| formula | theory | result |
|---|---|---|
| C40 NbSi2 | rev-vdW-DF2 | d_min(Nb-Nb) 3.261 Å; minimum Nb-Si distance 2.620 Å; d_min(Si-Si) 2.572 Å |
| Σ51 (1 1 10)[1-10] symmetric tilt grain boundary in bcc Nb | r2SCAN | smallest distance between two Nb atoms 2.57 Å |